6R-TaSe2 (R3m), Cl substituting for Se (site 2 of 4), 1 in 16 by r2SCAN+D3(BJ) -> energy of substitution -0.8 eV
rhombohedral ZrSnCl<sub>6</sub> (R-3), Al dopant on a Sn site, 1 in 4 by DFT (PBEsol) (remark: doubtful) -> energy of substitution -0.5 eV
cubic Zn<sub>3</sub>Ni<sub>2</sub>Ge (Fd-3m), Fe dopant on a Ni site, 1 in 8 by HSE06 hybrid DFT -> energy of substitution 1.2 eV
Ba5Hf4S13 (I4/mmm), Rb substituting for Ba (site 2 of 3), 1 in 10 by r2SCAN+rVV10 -> energy of substitution 3.3 eV
LiCl2 (P-1), Mg substituting for Li, 1 in 8 by vdW-DF-cx (remark: doubtful: it includes the strain energy of another functional's geometry) -> energy of substitution -0.8 eV
alpha-GeTe (R3m), Pb dopant on a Ge site, 1 in 27 by HSE06 hybrid DFT -> energy of substitution -0.5 eV
wolframite-type NbScO<sub>4</sub>, Na dopant on a Nb site, 1 in 4 by HSE06 hybrid DFT -> energy of substitution 13.4 eV
hexagonal Mg<sub>3</sub>Ca (P6<sub>3</sub>/mmc), Hf dopant on a Ca site, 1 in 12 by HSE06 hybrid DFT -> energy of substitution 1.1 eV
monoclinic HfY<sub>2</sub>O<sub>5</sub> (C2/c), Nb dopant on a Hf site, 1 in 4 by HSE06 hybrid DFT -> energy of substitution 3.1 eV
hexagonal Mo<sub>2</sub>CrCN<sub>2</sub> (P-6m2), Se dopant on a N site, 1 in 8 by optB88-vdW (remark: doubtful: it includes the strain energy of another functional's geometry) -> energy of substitution 3.4 eV
orthorhombic V<sub>2</sub>WNbS<sub>8</sub> (Imm2), P dopant on a S site (site 2 of 4), 1 in 16 by r2SCAN+D3(BJ) -> energy of substitution 1.5 eV
hexagonal Al<sub>3</sub>Zr<sub>5</sub>N (P6<sub>3</sub>/mcm), S dopant on a N site, 1 in 4 by GAM (remark: doubtful: it includes the strain energy of another functional's geometry) -> energy of substitution 0.1 eV